Comparing methods with experiment: density

α-Sm (R-3m)
- calculated, r2SCAN meta-GGA: 7.25 g/cm³
- calculated, optB86b-vdW: 7.71 g/cm³
- calculated, rev-vdW-DF2: 7.69 g/cm³
- lab: 7.536 g/cm³ (α, 293 K)

CdAs2 (I4122)
- calculated, DFT (PBEsol): 5.886 g/cm³
- calculated, HSEsol: 5.94 g/cm³
- calculated, r2SCANh: 5.75 g/cm³
- calculated, HSE06 hybrid DFT: 5.694 g/cm³
- calculated, r2SCAN+rVV10: 5.83 g/cm³
- calculated, r2SCAN+D4: 5.81 g/cm³
- calculated, r2SCAN meta-GGA: 5.709 g/cm³
- calculated, optB86b-vdW: 5.76 g/cm³
- lab: 5.88 g/cm³ (tetragonal)

KAu(NO3)4 (P21/c)
- calculated, r2SCAN meta-GGA: 3.08 g/cm³
- lab: 2.97 g/cm³ (measured directly)
- lab: 3.11 g/cm³ (X-ray density, X-ray diffraction)

spinel HgAl2Se4
- calculated, r2SCAN meta-GGA: 5.87 g/cm³
- calculated, HSE06 hybrid DFT: 5.9 g/cm³
- calculated, r2SCANh: 5.91 g/cm³
- calculated, r2SCAN+rVV10: 5.94 g/cm³
- calculated, DFT (PBE): 5.693 g/cm³
- lab: 6.06 g/cm³ (spinel, metastable high-pressure phase, X-ray density)

LiGaS2 (Pna21)
- calculated, r2SCAN+rVV10: 2.95 g/cm³
- calculated, DFT (PBEsol): 2.898 g/cm³
- calculated, r2SCAN+D4: 2.96 g/cm³
- calculated, HSE06 hybrid DFT: 2.9 g/cm³
- calculated, DFT (PBE): 2.84 g/cm³
- calculated, r2SCAN meta-GGA: 2.91 g/cm³
- calculated, r2SCANh: 2.92 g/cm³
- lab: 2.94 g/cm³ (calculated X-ray density)

Sr2MnUO6 (P21/c)
- calculated, r2SCAN meta-GGA: 6.63 g/cm³
- calculated, r2SCAN+U: 6.57 g/cm³
- lab: 6.6 g/cm³ (distorted perovskite, from lattice constant, X-ray)

LaHg3 (P63/mmc)
- calculated, r2SCAN meta-GGA: 11.85 g/cm³
- calculated, DFT (PBE): 11.56 g/cm³
- lab: 12.3 g/cm³ (Ni3Sn type, hexagonal, X-ray density, calculated from measured cell)

YbHCl (P4/nmm)
- calculated, r2SCAN meta-GGA: 7.17 g/cm³
- calculated, HSE06 hybrid DFT: 6.8 g/cm³
- lab: 6.875 g/cm³ (PbFCl type (matlockite), single crystal, X-ray density, single-crystal X-ray diffraction)